First-principles data

## HfMo5 (space group P4/mmm)
r2SCAN results
bulk modulus: 230 GPa